Calculations on Ca3Mg7Ag4 (space group C2/m) with r2SCAN meta-GGA yield a permittivity at 633 nm (ε1) of -18 and a permittivity at 633 nm (ε2) of 6.7. Calculations on YPtGe<sub>2</sub> (space group Cmcm, orthorhombic) with r2SCAN meta-GGA yield a permittivity at 633 nm (ε1) of 0.17 and a permittivity at 633 nm (ε2) of 15. With r2SCAN meta-GGA, we obtain for Mn<sub>4</sub>Ni<sub>15</sub>Sb (space group P4/mmm, tetragonal) an electrons per atom (filled shells, Sb 5p) of 3.6 and a band centre from the Fermi level (filled shells, Sb 5p) of -5.46 eV. Calculations on Pd<sub>5</sub>AlSb (space group P4/mmm, tetragonal) with HSE06 hybrid DFT yield a calculated band gap of 0.0 eV. With r2SCAN+rVV10, we obtain for MnSbO<sub>2</sub>At (space group P2<sub>1</sub>/m, monoclinic) a net magnetic moment of 0.0 μB per atom. With r2SCAN meta-GGA, we obtain for La<sub>2</sub>PdAg<sub>3</sub> (space group Pmm2, orthorhombic) (remark: elastically unstable) an elastic constant (C11) of 61.0 GPa, an elastic constant (C12) of 43.8 GPa, an elastic constant (C13) of 48.8 GPa, an elastic constant (C22) of 100 GPa, an elastic constant (C23) of 88.9 GPa and an elastic constant (C33) of 106 GPa. Calculations on Ce4PuS10 (space group I4/m) with r2SCAN meta-GGA yield a hole mass (in the ab plane) of 11 m_e and a hole mass (along c) of 0.40 m_e. Calculations on RbNiPuS3 (space group Cmcm) with r2SCAN meta-GGA yield a sizes of spin moments (with spin-orbit coupling, Ni) of 1.04 μB, a sizes of spin moments (with spin-orbit coupling, Pu) of 4.05 μB and a net spin moment (with spin-orbit coupling) of 2.85 μB per formula unit.